[r2SCAN meta-GGA] Li4PdHg2Cd (I4/mmm, #139): bulk elastic modulus = 45 GPa
[DFT (PBEsol)] Ba2Sr2Ti3GeO12 (Pn-3m): bulk elastic modulus = 182 GPa
[r2SCAN meta-GGA] La2NiGa10 (I4/mmm): bulk elastic modulus = 81 GPa
[r2SCAN meta-GGA] ReAuP4 (C2/m, #12), ISPIN = 1: bulk elastic modulus = 142 GPa
[r2SCAN meta-GGA] Lu5Re2C7 (Cmmm): bulk elastic modulus = 178 GPa
[r2SCAN meta-GGA] ThMgAsN (P4/nmm, #129): bulk elastic modulus = 77 GPa
[r²SCAN+rVV10] KAsS2 (Cc): bulk elastic modulus = 12 GPa
[r2SCAN meta-GGA] Nb3Re (P4/mmm, #123): bulk elastic modulus = 221 GPa
[r²SCAN+rVV10] NaGeI3 (R3c, #161): bulk elastic modulus = 15 GPa
[r2SCAN meta-GGA] iron ditelluride (Pa-3, #205): bulk elastic modulus = 36 GPa
[r2SCAN meta-GGA] barium zirconium borate (R-3, #148): bulk elastic modulus = 97 GPa
[r2SCAN meta-GGA] CaAl2ThO6 (Pmc21, #26): bulk elastic modulus = 196 GPa
[r²SCAN+rVV10] RbAsSe2 (Cc, #9): bulk elastic modulus = 15 GPa
[r2SCAN meta-GGA] NaRhIn2 (Cmcm): bulk elastic modulus = 56 GPa
[r2SCAN meta-GGA] dolomite-type barium titanium borate (R-3, #148): bulk elastic modulus = 106 GPa
[r2SCAN meta-GGA] Ca3Rh8B6 (Fmmm, #69): bulk elastic modulus = 182 GPa
[r2SCAN meta-GGA] La2InGe2 (P4/mbm, #127): bulk elastic modulus = 61 GPa
[r2SCAN meta-GGA] NeCaF2 (Fm-3m): bulk elastic modulus = 83 GPa
[r2SCAN meta-GGA] dolomite calcium magnesium carbonate: bulk elastic modulus = 99 GPa [measured: bulk modulus = 94.9 GPa (dolomite, isotropic polycrystal average)]
[r²SCAN+rVV10] TlScMo2O8 (P-3m1, #164): bulk elastic modulus = 44 GPa
[r²SCAN+rVV10] NaGeBr3 (R3c, #161): bulk elastic modulus = 18 GPa
[r2SCAN meta-GGA] KIn2Sn2 (I4/mmm, #139): bulk elastic modulus = 34 GPa
[r2SCAN meta-GGA] YNi4B4 (P42/nmc): bulk elastic modulus = 220 GPa
[r2SCAN meta-GGA] NaLi2TaS4 (I-42m): bulk elastic modulus = 28 GPa
[r2SCAN meta-GGA] LLF (I4/mcm, #140): bulk elastic modulus = 94 GPa [measured: LiLuF4 (tetragonal I4_1/a, I41/a): bulk modulus = 85 GPa (Birch-Murnaghan fit to experimental P-V data)]
[r2SCAN meta-GGA] PrPdSi3 (I4mm, #107): bulk elastic modulus = 115 GPa
[r2SCAN meta-GGA] TaVO5 (P4/n, #85): bulk elastic modulus = 53 GPa
[r2SCAN meta-GGA] La4PtO5 (P-3m1, #164): bulk elastic modulus = 112 GPa
[r²SCAN+rVV10] RbTlTeO3 (P21/c): bulk elastic modulus = 23 GPa
[r2SCAN meta-GGA] Gd2Ni3B6 (Cmmm, #65): bulk elastic modulus = 192 GPa
[r2SCAN meta-GGA] YbAg5 (P63mc, #186): bulk elastic modulus = 83 GPa
[r2SCAN meta-GGA] ordered Sr0.5Ca0.5HBr (P4mm, #99): bulk elastic modulus = 27 GPa